Calculated properties

CeYSb2 [R-3m]; PBEsol with Hubbard-I f levels; calculated gap in the Hubbard-I limit, where it is zero or a 4f level sets it: 0.00 eV